Simulation summary

- strontium mercury indium germanide SrHgIn2Ge (I4mm): PET-MAD-S 1.6 (machine-learned potential) arithmetic mean of the Voigt and Reuss shear moduli 12.29 GPa, modulus of elasticity (Hill average) 33.82 GPa, C11 58.66 GPa, C12 41.14 GPa, C13 36.20 GPa, C33 64.18 GPa
- cesium tin telluride CsSnTe3 (P-1): PBEsol arithmetic mean of the Voigt and Reuss shear moduli 4.85 GPa, modulus of elasticity (Hill average) 12.79 GPa, largest normal-mode wavenumber at the simulation cell's Brillouin-zone center 195.4 cm^-1, Poisson's ratio (Voigt–Reuss–Hill average) 0.318, isotropic aggregate VP 1.876 km s⁻¹, aggregate shear-wave velocity VS 0.970 km s⁻¹
- lithium aluminum iridium oxide Li2AlIrO4 (P2/m): PBEsol arithmetic mean of the Voigt and Reuss shear moduli 69.14 GPa, modulus of elasticity (Hill average) 177.7 GPa, Poisson's ratio (Voigt–Reuss–Hill average) 0.285, isotropic aggregate VP 5.760 km s⁻¹, aggregate shear-wave velocity VS 3.160 km s⁻¹
- Hg2LiS2Se2Tl (C2): PET-MAD-S 1.6 (machine-learned potential) arithmetic mean of the Voigt and Reuss shear moduli 14.39 GPa, modulus of elasticity (Hill average) 38.55 GPa, largest normal-mode wavenumber at the simulation cell's Brillouin-zone center 371.9 cm^-1, formation energy referenced to the I-42m phases of LiHg2TlS4 and LiHg2TlSe4 1.334 meV/atom, Poisson's ratio (Voigt–Reuss–Hill average) 0.340, isotropic aggregate VP 3.022 km s⁻¹
- BiLaO2Se (P2_1/m): PBEsol arithmetic mean of the Voigt and Reuss shear moduli 19.75 GPa, modulus of elasticity (Hill average) 54.73 GPa, Poisson's ratio (Voigt–Reuss–Hill average) 0.385, isotropic aggregate VP 3.788 km s⁻¹, aggregate shear-wave velocity VS 1.636 km s⁻¹
- BaO18Si8Sr (P312): rigid-ion Morse (force field) arithmetic mean of the Voigt and Reuss shear moduli 37.24 GPa, modulus of elasticity (Hill average) 101.5 GPa, largest normal-mode wavenumber at the simulation cell's Brillouin-zone center 1051 cm^-1, formation energy referenced to the P-6c2 phases of BaSi4O9 and SrSi4O9 0.715 meV/atom, Poisson's ratio (Voigt–Reuss–Hill average) 0.362, isotropic aggregate VP 7.108 km s⁻¹
- AuCu4Sb (F-43m): PET-OMat-S (machine-learned potential) arithmetic mean of the Voigt and Reuss shear moduli 34.85 GPa, modulus of elasticity (Hill average) 95.18 GPa, C11 154.6 GPa, C12 99.46 GPa, C44 40.75 GPa, Poisson's ratio (Voigt–Reuss–Hill average) 0.365
- Pd-Co-Ni compound Pd10CoNi (I4/mmm): PET-OMat-S (machine-learned potential) arithmetic mean of the Voigt and Reuss shear moduli 54.60 GPa, modulus of elasticity (Hill average) 147.1 GPa, C11 204.3 GPa, C12 137.5 GPa, C13 139.8 GPa, C33 197.1 GPa